First-principles data

Crystal  Case  Theory  Remark  Aluminum 2p3/2 ionisation energy referred to the adsorbate-free surface's vacuum level after calibration against a single measured line [eV]
bare, unpassivated (0001) surface of the α polymorph of Al2O3  surface Al atom (bonded to 3 O, and to F of the adsorbate; 0.5 Å above the adsorbate-free surface's top heavy atom; one of 2 alike) beside reacted SiF2 (split into Si (on O) and 2 × F (on Al)), θ = 0.73 nm⁻²  r2SCAN ΔSCF on r2SCAN+rVV10 geometries  its lab check passed, but had no case like this; its calibration, in a metal, may not carry over; other products may be lower  78.28